Simulation summary

compound  space group  system  functional  remark  result  experiment
Ta4Ti4W3 (1 1 0)  C2/m, monoclinic  film 4.5 angstroms in thickness  GGA-PBEsol  -  D(E) averaged from about 0.2 eV below to about 0.2 eV above EF 1.406 states/eV per atom  -
Br2Cs  C2/m, monoclinic  -  HSE  -  mean atomic volume 48.3 Å3/atom  -
pyrochlore-type indium pyrosilicate  -  Sb_Si defect, 1 in every 8 substituted  r2SCAN+D3(BJ)-ATM  -  substitutional energy 5.99 eV  -
AlCo2Ti  -  (100)-cut slab, around 9 Å in thickness, indices relative to the ordered structure's axes, outermost Al exchanged for Ni  GGA-PBEsol  doubtful: the cells may be in different spin or electronic states, so their differences needn't come from the stated change  D(E) averaged from about 0.2 eV below to about 0.2 eV above EF 0.921 states/eV per atom  -
AlBN2 (11-20)  R3m, rhombohedral  film 5.7 angstroms in thickness  vdW-DF-cx  -  calculated energy gap 2.73 eV  -
Sr2NiWO6  I4/m  Fe substituting for Ni, 1 in 4  r²SCAN  -  unit cell dimension a 5.571 Å; c 7.892 Å; average nearest-neighbor distance at the 6-coordinate dopant site 2.024 Å; ΔV_atom/V_atom -0.234 %  -
beta′-MoO3  P21/c  In substituting for Mo (site 1 of 2), 1 in 8  GGA-PBEsol  -  unit cell dimension a 7.700 Å; b lattice parameter 7.677 Å; c 11.00 Å; average nearest-neighbor distance at the 6-coordinate dopant site 2.107 Å; ΔV_atom/V_atom 5.966 %  -
ZrNbNiP  P21/m  (010) surface, 3.6 Å film  r2SCAN+rVV10  -  D(E) averaged from about 0.2 eV below to about 0.2 eV above EF 0.713 states/eV per atom  -
Au2Ca5Sn  Fmmm, orthorhombic  -  TM  -  D(E) averaged from about 0.4 eV below to about 0.4 eV above EF 0.653 states/eV per atom  -
Ti3CoSi2  Pnnm  -  HSE  -  D(E) averaged from about 0.4 eV below to about 0.4 eV above EF 0.494 states/eV per atom  -
HfGe5N8  R-3m  neutral H interstitial, 28-atom cell  r²SCAN  -  maximum host-atom displacement 0.332 Å  -
Ca2CuNi3Si2 (11-20)  P3m1, trigonal  film 7.9 angstroms in thickness  r²SCAN  -  WF 3.92 eV  -
Ga3In3SeTe5  Cm, monoclinic  Al_Ga defect (site 2 of 3), 1 in every 9 substituted  r2SCAN+rVV10  doubtful: it includes the strain energy of another functional's geometry  substitutional energy -0.22 eV  -
BaSr2FeO5  -  (010) film, about 12 Å thick (on the ordered crystal's own axes)  GGA-PBEsol  doubtful  D(E) averaged from about 0.2 eV below to about 0.2 eV above EF 0.171 states/eV per atom; degree of spin polarisation around EF -52.31 %  -
Chevrel-type CdMo6S8  -  O_S defect (next to 1 Cd and 3 Mo), 1 in every 16 substituted  r²SCAN  -  unit cell dimension a 9.397 Å; c 10.70 Å; average nearest-neighbor distance at the 4-coordinate dopant site 2.171 Å; ΔV_atom/V_atom -1.806 %  -
As2Ca2Ra  P-3m1, trigonal  -  HISS  -  calculated energy gap 2.32 eV  -
CuAu-ordered copper indium disulfide  P-4m2, tetragonal  Bi_Cu defect, 1 in every 8 substituted  r²SCAN  -  unit cell dimension a 3.987 Å; c 5.569 Å; average nearest-neighbor distance at the 4-coordinate dopant site 2.806 Å; ΔV_atom/V_atom 4.260 %  -
rock-salt cadmium(II) sulfide  -  -  evGW0@PBEsol  doubtful  calculated max. energy gap near EF 0.752 eV; calculated electronic gap between occupied and empty levels 0.752 eV  CdS (wurtzite, zincblende): band gap 2.42 eV (300 K, direct)
O3VZn  Cmcm, orthorhombic  -  DD-PBE0  -  largest single-site spin moment (m_max) 1.023 μB  -
Cd4HgSe6Zn  P3m1, trigonal  Se_i× defect, 48-atom simulation cell  r²SCAN  -  maximum host-atom displacement 1.132 Å  -
cubic perovskite strontium ferrate(IV)  Pm-3m, cubic  Ba_Sr defect, 1 in every 7 substituted  GGA-PBEsol  -  substitutional energy 0.46 eV  -
Hf6CN  P-31c  -  r²SCAN  -  D(E) averaged from about 0.4 eV below to about 0.4 eV above EF 0.667 states/eV per atom  -
Mn4Ir2Co4NiPdGa4  I-42m  -  MS1  -  D(E) averaged from about 0.4 eV below to about 0.4 eV above EF 0.447 states/eV per atom; degree of spin polarisation around EF 39.85 %; largest single-site spin moment (m_max) 3.367 μB  -
SrMg5  P6/mmm  neutral Mg-on-Sr antisite, 72-atom cell, Mg-rich  MACE-MPA-0 (machine-learned potential)  -  defect formation energy 0.91 eV  -
O6ScTaZr (1 0 0)  P42nm, tetragonal  film 9.6 angstroms in thickness  r²SCAN  -  ionisation energy 8.01 eV  -
CdCu2SnTe4  I-42m, tetragonal  -  HSE12s  -  calculated electronic gap between occupied and empty levels 0.883 eV  -
N4YZr3  Cmmm, orthorhombic  V_Zr× defect (site 1 of 2), 32-atom cell, μi = μi(pure element)  SevenNet-0 (machine-learned potential)  -  defect formation energy 4.03 eV  -
Ga5Ni4Ru  P4/mmm, tetragonal  -  GGA-PBEsol  -  D(E) averaged from about 0.2 eV below to about 0.2 eV above EF 0.475 states/eV per atom; GH 64.12 GPa; E_VRH 172.3 GPa; C11 224.7 GPa; C12 162.4 GPa; C13 160.0 GPa  -
IrPu2  P31m, trigonal  Al_Ir defect (site 2 of 2), 1 in every 9 substituted  GGA-PBEsol  -  substitutional energy 1.60 eV  -
MgSc2Zr  P4/mmm, tetragonal  Hf_Zr defect, 1 in every 8 substituted  r2SCAN+SOC  -  D(E) averaged from about 0.4 eV below to about 0.4 eV above EF 1.004 states/eV per atom  -
Ge2MgPdSr (1 0 0)  I-4m2, tetragonal  film 4.3 angstroms in thickness  HSE  doubtful: it includes the strain energy of another functional's geometry  surface energy 0.89 J/m2  -
Mo3S5Se3Sn  P3m1, trigonal  Se_Mo× defect (next to 6 S), 36-atom simulation cell  LDA  -  net spin magnetization integrated over the cell 0.000 μB; largest single-site spin moment (m_max) 0.000 μB  -